Simulation summary

| Crystal | Space group | Case | Theory | Remark | Result |
|---|---|---|---|---|---|
| an extra Li atom in amorphous Zn2SiO4 | - | charge +1, mean over cells' lowest sites | r2SCAN | this method missed its lab check; a learned potential made the glass | distance from Li to its nearest atom 1.89 Å |
| one extra Li atom in phosphosilicate glass whose P:Si atomic ratio is 1:8 | - | in the +1 charge state, mean over the most stable site of each cell | r2SCAN | this method missed its lab check; the glass is a bond-switching model | distance from Li to its nearest atom 1.82 Å |
| hexagonal GaN | P6₃mc | interstitial Li at the ⟨a+c⟩ mixed TD, 1/3⟨11-23⟩ dislocation on (1-100), line parallel to [0001], energetically preferred core among those found, defect–defect distance along the line 10.4 Å | r2SCAN | - | distance from Li to its nearest atom (in the bulk, charge +1) 1.95 Å; Löwdin charge of Li (in the bulk, charge +1) 0.83 e |
| isolated Li atom dissolved in a-SiOₓ of composition x = 1.5 | - | in the +1 charge state, mean over the most stable site of each cell | r2SCAN | this method missed its lab check; the glass is a bond-switching model | distance from Li to its nearest atom 1.94 Å |